Calculated properties

silicon (100)-(2×1) with a single chlorine on each dimer atom, etch step Cl2(g) → Cl (held as an anion, near the surface but with no covalent bond to it) + Cl (on the site's own Si and its neighbour Si), with the surface's Si-Si parted (the first reaction of Cl2 near the Si-Si back bond of (*Si)2(*SiCl)SiCl), 1.18 nm² cell by rev-vdW-DF2//r2SCAN+rVV10 (remark: not checked against measurements) -> initial-state adsorption energy E_ads (negative values indicate binding) -0.16 eV, reaction energy referenced to the separated reactants -0.22 eV